crystal  space group  system  theory  remark  result
free-standing (111) slab of polar orthorhombic (Pca21) Hf₀.₅Zr₀.₅O₂ with 5 cation layers  -  P along c, Hf and Zr ordered on alternate planes, adsorption of 1 × (F⁻ on the positive side, H⁺ on the negative side) per 45 Å²  one-shot HSE06 on r2SCAN+rVV10 orbitals and geometries  this method missed its lab check; sensitive to the arrangement of H; the k-mesh can miss a band edge  ionisation energy from the bulk band edge (polarisation's positive face) 8.37 eV; E_vac − E_VBM(bulk) at the negative polar surface 7.17 eV
amorphous InGaZnO4 of low density (5.24 g/cm³)  -  O atom (bonded to 2 In, 1 Ga and 1 Zn; 2.40 Å from the defect) at an O vacancy holding one H (charge +1; as H on metal; the missing O was bonded to 2 In, 1 Ga and 1 Zn; nearest metals Ga at 1.8 Å, Zn at 2.0 Å, In at 2.5 Å, In at 3.1 Å and In at 3.7 Å)  HSE06 on r2SCAN geometries  such values missed their lab check; a learned potential made the glass  oxygen-17 quadrupolar coupling C_Q 1.76 MHz
amorphous Si₃N₄ with 4.3×10¹⁴ cm⁻² NH₂ and 4.3×10¹⁴ cm⁻² NH  -  ethanethiol adsorbed, supercell area of 1.16 nm²  transition-state theory on ωB97M-V//r2SCAN+rVV10  not checked against measurements; one patch of a glass that a learned potential made; the slab has a lower form  Arrhenius E_a for molecular desorption at 250 °C 0.54 eV; base-10 logarithm of the rate constant for desorption of the intact molecule in s⁻¹ at 150 °C 10.0; base-10 logarithm of the rate constant for desorption of the intact molecule in s⁻¹ at 250 °C 11.3; base-10 logarithm of the rate constant for desorption of the intact molecule in s⁻¹ at 350 °C 12.1; base-10 logarithm of the rate constant for desorption of the intact molecule in s⁻¹ at 450 °C 12.7
clean (100) surface of TiN  -  reaction RuO4 → RuO3* + O* at a full inhibitor layer of N,N-dimethylaniline (bound by PhNMe2 → C8H10N* + ½ H2; 2.2 per nm²), supercell area of 1.78 nm²  r2SCAN+rVV10  an unconfirmed saddle; its electronic state is in doubt  reacting Ru-O distance at the transition state 2.85 angstrom; reacting Ru-Ti distance at the transition state 3.34 angstrom; reacting O-Ti distance at the transition state 3.46 angstrom
reaction Mo(C6H6)* → Mo(cyclo[CCHCHCHCHCH])* + H* on Si-terminated tetragonal MoSi2(112) precovered with 9.7 Si per nm²  -  A = 1.24 nm²  optB88-vdW//rev-vdW-DF2  the same calculation in rev-vdW-DF2 missed its lab check on clean surfaces' barriers; the layer has a lower arrangement that the search missed; the barrier may be far too high, as the path may not begin at the reactant's lowest pose; the surface itself rearranges; counts from the reactant's rearranged layer; the top may be too high, as its layer is in a higher form than the reactant's; the barrier may be too low, as DFT didn't follow the whole path; it binds differently on the clean surface  change in apparent activation energy relative to the clean surface, both measured from the gas phase 0.64 eV
the gas-phase ion-pair formation e⁻ + HfF → Hf⁺ + F⁻ + e⁻  -  -  r2SCAN-D4//ωB97X-D3(BJ)  not checked against measurements; includes a large, rough spin-orbit shift; an atom's spin-orbit lowering may be too small  thermodynamic threshold energy at 0 K 10.16 eV
gaseous Ta(NEtMe)2⁻  -  triplet, anion of: bis(ethylmethylamido)tantalum  ωB97X-D3(BJ)  a ground state's spin is unsure  center–ligand internuclear distance R(Ta–N) 2.019 angstrom; angle N-Ta-N 142 deg
quartz (SiO₂)  P3₂21  tin-for-silicon substitution adjacent to a fluorine-for-oxygen substitution, charge 0, spin 1/2, about C1 symmetry, nucleus: O with 2 Si at 1.62 to 1.63 Å, 2.75 Å from the atom with the most spin  HSE06  -  net p-electron spin within the atom's projector augmented-wave sphere 0.044 electrons
rutile PtO₂  P4₂/mnm  geometry optimized at the r²SCAN level  r2SCAN with spin–orbit coupling  it has a gap, or nearly one, in some functional, so may be no metal; the lattice has imaginary phonons at 295 K in one or more functionals  G/A (ballistic) across (001) 0.139 ×10¹⁵ S/m²; G/A (ballistic) across (100) 0.145 ×10¹⁵ S/m²; G/A (ballistic) across (110) 0.144 ×10¹⁵ S/m²; G/A (ballistic) across (101) 0.142 ×10¹⁵ S/m²; G/A (ballistic) across (111) 0.144 ×10¹⁵ S/m²
Y-doped, O-deficient tetragonal Hf₀.₂₅Zr₀.₇₅O₂ (P42/nmc) with Y on 12.5% of cation sites and compensating vacancies on 3.12% of O sites  -  fully relaxed Zr₂₁Hf₇Y₄O₆₂ supercell, one special quasi-random structure  HSE06  not checked against measurements; the tetragonal cell is distorted, and is tetragonal only on average  average high-frequency dielectric constant ε_∞ 4.52
epitaxial Cu strained to the in-plane lattice of Al(100)  -  -  RPBE  the same calculation in r2SCAN+rVV10 missed its lab check on wetting  ΔE per atom for adding monolayer 1 from unstrained bulk metal (< 0 for wetting) -0.05 eV; differential formation energy per atom of monolayer 2 (reference: unstrained bulk metal) 0.11 eV; differential formation energy per atom of monolayer 3 (reference: unstrained bulk metal) 0.02 eV; surface energy change Δγ at 1 ML, with the film metal referenced to its bulk -0.10 J m⁻²; −E_ads per atom for the first monolayer, relative to free atoms (positive = bound) 3.09 eV; subsurface burial energy of the first monolayer, per atom (negative if burial is favored) -0.22 eV
bare Cu(111)  -  bis(cyclopentadienyl)ruthenium adsorbed on a full inhibitor layer of pyridine (bound by pyridine → C5H4N* + ½ H2; 4.7 per nm²), 1.48 nm² cell, gas at 10 Pa  transition-state theory on rev-vdW-DF2//r2SCAN+rVV10  not checked against measurements; with estimated vibrations  lg θ_eq for molecular adsorption at 250 °C, with no reactions considered -8.2
O at the asymmetric 52.2° grain boundary (3 -4 0)/(2 -11 10) (Σ75) in bcc Mo  -  lowest arrangement found, 2.69 solute atoms per nm²  RPBE  not checked against measurements; the solute changed the boundary's structure  Ē_seg per solute atom from the most stable bulk Mo site, negative if bound -2.58 eV
reaction [Ru(OH)₄(H₂O)₂] + H₂O₂ ⇌ [Ru(HO₂)(OH)₃(H₂O)₂] + H₂O in aqueous solution  -  ligand, in any protonation state: peroxide  ωB97M-V/C-PCM//B3LYP-D4 with no outer waters  not checked against measurements, and ωB97M-V/SMD's mean absolute error on binding constants is 8.1 log units  base-10 logarithm of the equilibrium constant at 25 °C 4.8
tetragonal LiGe  I4₁/a  geometry optimized at the r²SCAN level  LAK + Boltzmann transport with a constant mean free path  the same calculation in r2SCAN missed its lab check; its Fermi surface is small, so slight doping could change this greatly  effective carrier density derived from the magnitude of the averaged Hall coefficient at 295 K 0.0422 ×10²² cm⁻³; carrier Hall mobility normalised to a mean free path of 1 nm at 295 K 4.45 cm2/V·s
OH/H-terminated Si(100)-(2×1) (one of each per dimer, all OH on the same side of the dimer row)  -  band of the wag of CH2 bonded to C and N (mixed with the umbrella of CH3 bonded to C; 3 modes per cell) at the reacting site after the step O-H* + Hf(NEtMe)4 → O-Hf(NEtMe)3* + HNEtMe, simulation cell of 1.2 nm²  PBEsol  the product may have lower forms  intensity-weighted mean harmonic frequency 1316 cm⁻¹